Calculated properties

YInAl2O6 (R3) / HSE06@PBE / calculated E_gap: 4.85 eV
Cd4MgZnSe2Te4 (P3m1) / HSE06@PBE / calculated E_gap: 1.26 eV
L12 HfAl₃ / GGA-PBE / calculated E_gap: 0.00 eV [measured: HfAl3 (I4/mmm): band gap = 0 eV (metallic, no gap)]
rhombohedral In₃Ga₂P₄As (112̄0) (R3m), d_slab = 4.1 Å / LDA / calculated E_gap: 1.80 eV
tetragonal Nb₂CrFe (P4/mmm) / GGA-PBEsol / calculated E_gap: 0.00 eV
trigonal Co₂Pd (112̄0) (P3̄m1), d_slab = 6.4 Å / GGA-PBEsol / calculated E_gap: 0.00 eV
monoclinic AlSe (C2/m), free-standing 2D crystal, 1-layer / r²SCAN / calculated E_gap: 1.94 eV
tetragonal MgCdSi₂As₄ (I4̄) / WC / calculated E_gap: 1.05 eV